Computed values

Compound  Symmetry  Functional  Magnetic moment [μB per atom]
Pd13Te2  C2/m, no. 12  r2SCAN  0.00
V6Mo5Fe  Immm  r2SCAN  0.04
chalcopyrite copper aluminum diselenide  -  B3LYP  0.00
Ga4GeSb2Te  I-4  HSE06  0.00
YNiGeSi  Cmcm, no. 63  r2SCAN  0.00
strontium selenite  P21/m, no. 11  rev-vdW-DF2  0.00
ZrVO4  C2/c  r2SCAN+U  0.00
Ni4Zn3Si  P4/mmm, no. 123  r2SCAN  0.00